First-principles data

C12H10Cl2ZnN2O4 [P-1, No. 2]; DD-r2SCANH; calculated band gap 5.3 eV
PdGe2 [Cmce, No. 64], +4.5% axial strain along [001] at fixed cross-section; hybrid DFT (HSE06); calculated band gap 0.0 eV
Pb3ZrTi2O9 [Pm, No. 6]; B3LYP; calculated band gap 3.7 eV
Ga7As6Sb [R3m, No. 160], lattice parameters set to Ga7P6Sb values; DFT (PBEsol); calculated band gap 0.2 eV
δ-VPO5, [001] axis strained uniaxially by -1%; evGW0@r2SCAN; calculated band gap 4.5 eV
AuCd-type MoPt, [100] axis strained uniaxially by +1%; WC; calculated band gap 0.0 eV
Sr2Ta2O7 [C2/m, No. 12], lattice parameters set to Sr2Bi2O7 values; GW (G0W0 from HSE06); calculated band gap 6.3 eV; vs expt.: unstrained Sr2Ta2O7 (Cmcm): band gap = 4.6 eV (powder)
In9GaPb2 [P4/mmm], +1.5% biaxial strain in the (010) plane; DFT (PBEsol); calculated band gap 0.0 eV
MoZn [I4/mmm, No. 139]; WC; calculated band gap 0.0 eV
SrPd2SnP [I4mm], -1.2% biaxial strain in the (001) plane; DFT-LDA; calculated band gap 0.0 eV
Ni6Ga2In [C2/m, No. 12]; hybrid DFT (HSE06); calculated band gap 0.0 eV
TiFe2CoNi [P4mm, No. 99], lattice parameters set to MnFe2CoNi values; DFT (r2SCAN); calculated band gap 0.0 eV